Simulation summary

[PBEsol] orthorhombic WRe2 (Fmmm) (remark: doubtful): mean magnitude of the group velocity on the Fermi surface = 6.387 10⁵ m/s
[PBE+D3(BJ)] monoclinic SnCuO2 (Pm): mean magnitude of the group velocity on the Fermi surface = 4.272 10⁵ m/s
[rVV10] hexagonal HfZrN2 (P-6m2) (remark: doubtful): mean magnitude of the group velocity on the Fermi surface = 4.594 10⁵ m/s
[r2SCAN+SOC] trigonal MoSiC2 (P3m1), +2% equibiaxial strain in (10-10): mean magnitude of the group velocity on the Fermi surface = 3.632 10⁵ m/s, E_strained − E_unstrained = 12.78 meV/atom, average in-plane normal stress (+ tensile, − compressive) = 8.640 GPa
[PBE] delta′-NbN (P63/mmc) (remark: doubtful): mean magnitude of the group velocity on the Fermi surface = 4.556 10⁵ m/s
[r2SCAN] TiTaN2 (P4/mmm) (remark: doubtful): mean magnitude of the group velocity on the Fermi surface = 8.298 10⁵ m/s
[LAK] NaEuTl2 (P4/mmm) (remark: doubtful): mean magnitude of the group velocity on the Fermi surface = 5.487 10⁵ m/s, spin polarization near EF = -0.54 %
[PBEsol] cubic LiRuCd2 (Fm-3m): mean magnitude of the group velocity on the Fermi surface = 4.302 10⁵ m/s
[PBEsol] ThAu2 (P6/mmm), at 3 GPa (remark: doubtful): mean magnitude of the group velocity on the Fermi surface = 4.545 10⁵ m/s
[PBEsol] SiSn (Pm-3m): mean magnitude of the group velocity on the Fermi surface = 13.64 10⁵ m/s, energy difference ΔE with respect to the P-3m1 phase = 163.6 meV/atom
[AM05] hexagonal ZrN (zirconium nitride) (P63/mmc), under uniaxial strain of -1.5% in the [11-20] direction (remark: doubtful): mean magnitude of the group velocity on the Fermi surface = 4.851 10⁵ m/s
[LDA] hexagonal NbP (niobium phosphide) (P63/mmc), starting from the NiAs-type structure (remark: doubtful): mean magnitude of the group velocity on the Fermi surface = 3.223 10⁵ m/s
[r2SCAN] AgCuAuSn (F-43m): mean magnitude of the group velocity on the Fermi surface = 11.36 10⁵ m/s
[revPBE] L12 Ag3Mg: mean magnitude of the group velocity on the Fermi surface = 11.93 10⁵ m/s
[optB88-vdW] trigonal MnFeSe2 (P-3m1), under uniaxial strain of -0.8% in the [0001] direction: mean magnitude of the group velocity on the Fermi surface = 2.774 10⁵ m/s, maximum spin magnetic moment on a single atom = 3.773 μB
[PBE] β1-trinickel silicide: mean magnitude of the group velocity on the Fermi surface = 1.670 10⁵ m/s